First-principles data

MgScAlSe4 [Imma]
functional: r²SCAN
density: 4.20 g/cm³
energy above competing phases: 43 meV/atom
cohesive energy: 4.24 eV/atom